With PBEsol, we obtain for trigonal Hg4S3Se (space group P3m1) a volume of 26.4 Å³ per atom. Calculations on orthorhombic SiTe2 (space group Ibam) (-0.75% (001) biaxial strain) with r²SCAN+D3(BJ) (remark: without LO-TO splitting) yield a highest zone-center phonon frequency of 413 cm⁻¹.